Simulation summary

Task: estimate the r²SCAN+D4 result for ordered LiCdInTe2.5Se0.5 [P1].
Answer: alloy formation enthalpy from the Cm parent compounds LiCdInSe3 and LiCdInTe3 -3.210 meV/atom